Q: What does DFT-r2SCAN give for Y2Mn2O3S2 (I4/mmm, No. 139)?
A: The density is 4.75 g/cm³ and the cohesive energy is 5.77 eV/atom.

Task: estimate the r2SCAN+rVV10 result for Cu3In2Sb4 (P-42m, No. 111).
Answer: density 6.38 g/cm³, energy above competing phases 227 meV/atom, cohesive energy 3.07 eV/atom and states at Fermi level 0.40 per eV per atom

Q: What does DFT-r2SCAN give for Cu3Zn2O5 (P2, No. 3)?
A: The density is 5.93 g/cm³, the energy above competing phases is 33 meV/atom and the cohesive energy is 3.97 eV/atom.

Task: estimate the r2SCAN+U+rVV10 result for CoInTeO5 (P1, No. 1).
Answer: density 6.44 g/cm³ and energy above competing phases 92 meV/atom

Q: What does DFT-r2SCAN give for MnTiNbN2 (P4/nmm, No. 129)?
A: The density is 6.89 g/cm³, the cohesive energy is 6.02 eV/atom and the states at Fermi level is 0.402 per eV per atom.

Task: estimate the DFT-r2SCAN result for TlPd2TiO5 (Pmmm, No. 47).
Answer: density 7.83 g/cm³, cohesive energy 4.74 eV/atom and states at Fermi level 0.212 per eV per atom

Task: estimate the DFT-r2SCAN result for Sc3Al2B3O12 (Ia-3d, No. 230).
Answer: density 4.08 g/cm³ and cohesive energy 6.83 eV/atom

Q: What does r2SCAN+U give for VMo2O5 (P-1, No. 2)?
A: The density is 5.79 g/cm³ and the energy above competing phases is 73 meV/atom.

Q: What does r2SCAN+U give for NiSc3O6 (Pa-3, No. 205)?
A: The density is 4.23 g/cm³ and the energy above competing phases is 80 meV/atom.

Q: What does DFT-r2SCAN give for Hg3IrO6 (C2/c)?
A: The density is 10.28 g/cm³, the energy above competing phases is 116 meV/atom and the cohesive energy is 2.99 eV/atom.

Q: What does r2SCAN+rVV10 give for ZrSn2O6 (P4_2/mnm, No. 136)?
A: The density is 6.37 g/cm³, the energy above competing phases is 51 meV/atom and the cohesive energy is 5.85 eV/atom.

Task: estimate the r2SCAN+rVV10 result for La2Zn3P4 (P63/mmc).
Answer: density 4.92 g/cm³, energy above competing phases 124 meV/atom, cohesive energy 3.94 eV/atom and states at Fermi level 0.15 per eV per atom

Q: What does DFT-PBEsol give for 4H-BaRhO3 (P63/mmc)?
A: The density is 7.13 g/cm³, the energy above competing phases is 37 meV/atom and the states at Fermi level is 0.77 per eV per atom.

Task: estimate the DFT-r2SCAN result for Y4O5 (P-43m, No. 215).
Answer: density 4.78 g/cm³, energy above competing phases 260 meV/atom, cohesive energy 6.73 eV/atom and states at Fermi level 0.35 per eV per atom

Task: estimate the r2SCAN+U result for orthorhombic lanthanum titanium trioxide.
Answer: density 6.18 g/cm³ and energy above competing phases -69 meV/atom

Task: estimate the DFT-r2SCAN result for VNiSi2 (P2_1/m, No. 11).
Answer: density 5.24 g/cm³, energy above competing phases 240 meV/atom, cohesive energy 4.95 eV/atom and states at Fermi level 0.30 per eV per atom